First-principles data

| compound | case | method | remark | layer-averaged cation Bader charge (cation layer 19) [e] | layer-averaged cation Bader charge (cation layer 20) [e] | layer-averaged cation Bader charge (cation layer 21) [e] | layer-averaged cation Bader charge (cation layer 22) [e] | layer-averaged cation Bader charge (cation layer 23) [e] | layer-averaged cation Bader charge (cation layer 24) [e] |
|---|---|---|---|---|---|---|---|---|---|
| polar tetragonal (P4mm) BaTiO3(001) slab between the (001) faces of two short-circuited platinum electrodes | 25 cation planes thick, ending in TiO2, fcc Pt strained to fit the film, abrupt single-domain model, planes counted from the interface that the polarization points away from | r2SCAN+rVV10 | not checked against measurements | 2.29 | 1.56 | 2.29 | 1.56 | 2.28 | 1.56 |